Simulation summary

According to a mean-field microkinetic model on RPBE//rev-vdW-DF2 (worse than guessing on published processes), W thermal ALD on W(110) with WF₆ as the precursor and HCHO as the co-reactant (doses: 10 Pa for 2 s then 100 Pa for 10 s, with 5 s purges) (remark: this model missed its lab check; saturation is unsure, as dense layers rebuild the surface; no growth of W, with solid C favoured; that may be false, as this functional puts deposition too far uphill) has a net number of W atoms deposited per unit area per cycle at 100 °C of 0.00 atoms/nm², a net number of W atoms deposited per unit area per cycle at 200 °C of 0.00 atoms/nm² and a net number of W atoms deposited per unit area per cycle at 300 °C of 0.00 atoms/nm².